Mg$_{3}$Pt$_{2}$Al in Fd$\bar{3}$m, Au incorporated on the Pt sublattice, 1 in 8 / PBE (remark: doubtful: it includes the strain energy of another functional's geometry) / substitution energy E$_{sub}$: 0.9 eV
GaAlSb2 in Cm / PBE / formation energy: 0.0 eV/atom
FeRh, (110) film, about 8 Å thick, with Mg for the outermost Fe / PBE / work function φ: 4.2 eV
ordered NiGe$_{0.5}$Si$_{0.5}$ in P2$_{1}$/m, (010) surface, 8.4 Å film / PBEsol / mean nearest-neighbour (NN) spacing: 2.264 Å / slab thickness between the outermost nuclei: 6.920 Å / minimum atomic pair distance r$_{min}$: 2.224 Å